Computed values

1. a-SiO<sub>2</sub> surface with OH coverage of 4.1 nm⁻², etch step (*O)Si(OH)3 + H3PO4(g) → *OH + Si(OH)3(OPO(OH)2)(g) (H3PO4 breaking the last Si-O back bond; once the site has reacted with 2 H2O), at the Si atom initially coordinated to four O atoms at 1.61, 1.61, 1.63 and 1.65 Å, breaking the 1.63 Å bond, 1.45 nm² supercell: r²SCAN+rVV10 (remark: this method missed its lab check on barriers; a higher saddle may lie on the way; one patch of a glass that a learned potential made; one site of one small amorphous model; the surface is metastable, as it has a lower form) E<sub>act</sub> (adsorbed reactants → TS) 1.88 eV, transition-state energy relative to the separated reactants 0.19 eV, E(TS) − E(adsorbed products) 1.01 eV, effective barrier (largest energy rise from an earlier to a later state along the pathway, including desorption) 2.07 eV
2. F-terminated Si(100)-(2×1) (one F per dimer atom), etch step (*O)(*Si)(*SiF)SiF + HF(g) → (*O)(*Si)SiF2 + *SiHF (HF breaking the Si-Si dimer bond; O inserted in one of its back bonds), simulation cell of 1.18 nm²: rev-vdW-DF2//r²SCAN+rVV10 (remark: r2SCAN+rVV10 missed its lab check on barriers) E<sub>act</sub> (adsorbed reactants → TS) 1.43 eV, transition-state energy relative to the separated reactants 1.13 eV, reverse barrier 2.89 eV